According to PBEsol, CoAgAl2 (space group P4/mmm) (+2% [001] uniaxial strain) has a V/N of 13.7 Å3/atom.

According to EAM (force field), CsCl-type CuZr has a V/N of 16.7 Å3/atom.